otherwise H-covered Si(110), band of the symmetric Ge-H stretch of GeH3 bonded to Si (one mode per cell) at the reacting site after the step GeH4(g) → GeH3* + H* (at two bonded surface atoms (bare Si and bare Si)), 1.3 nm² cell by r2SCAN+rVV10 (remark: not checked against measurements; this method's intensities are noisy on Si and Ge, and weak ones by twofold or more; the product may have lower forms) => infrared intensity per cell for polarization perpendicular to the surface 43 km/mol
gaseous SiF2(NEtMe), name: (ethylmethylamido)difluorosilicon by ωB97X-D3(BJ) => distance from the silicon centre to a ligand fluorine atom 1.605 Å, r(Si-N) 1.701 Å, F–Si–F interatomic angle 108 °, θ_F-Si-N 108 °
Al(acac)I adsorbed on Al-terminated θ-CuAl2(001), acac: acetylacetonate by RPBE//rev-vdW-DF2 (remark: the same calculation in rev-vdW-DF2 missed its lab check; the surface itself rearranges) => energy of formation from Al(s), CH4(g), H2O(g), HI(g) and H2(g) 3.16 eV
*SiClN(C(CH3)(NCH3))(CH3) dissociation to *Me-amd + *SiCl on the Si termination of RhSi(011) (MnP-type cell with b < a < c), Me-amd: N,N'-dimethylacetamidinate by harmonic transition-state theory on rev-vdW-DF2 (remark: this method missed its lab check on barriers; a lower minimum than the products' lies just after the saddle) => log10 of the reverse rate constant in s⁻¹ at 300 °C, per site at unit coverages 10.6
pristine Cu(111), reaction Mo(CO)6 → Mo(CO)5* + CO*, in-plane cell area 0.88 nm², pressure of the gas 10 Pa by transition-state theory on optB88-vdW//r2SCAN+rVV10 (remark: r2SCAN+rVV10 missed its lab check on sticking probabilities; no saddle was found) => log10(r_fwd / s⁻¹) per site at 250 °C, reverse reaction neglected 4.2
Nb at the coincidence interface of Mo(110) with N-terminated wurtzite AlN(000-1), one solute atom per 0.84 nm², matched at 6:5 surface cells, rotated by 19.5°, AlN strained by 1.4% and -0.6% by DFT (r2SCAN) (remark: not checked against measurements; an idealized interface, with no sites tried inside the AlN) => solute segregation energy to the free Mo fracture surface relative to a substitutional site in bulk Mo (negative if bound) -0.18 eV
amorphous In-Zn mixed oxide with a molar In-to-Zn ratio of 1:1, metal with a share of the trapped electrons at interstitial H (charge -1; with two electrons trapped on metals) by r2SCAN ΔSCF (remark: not checked against measurements; a learned potential made the glass; most sites may ionize in a larger cell; some sites aren't minima in HSE06; most sites include a lasting rearrangement of the glass; most sites are probably less stable than at charge +1) => In 3d ΔBE spread (1σ over the 21 selected sites that are In) 0.23 eV
gaseous RuMe(CO)⁺, triplet, cation of: carbonyl(methyl)ruthenium by r2SCAN-D4//ωB97X-D3(BJ) (remark: the singlet is spin-contaminated, so the true gap is probably about twice this) => triplet-to-singlet electronic energy change 0.32 eV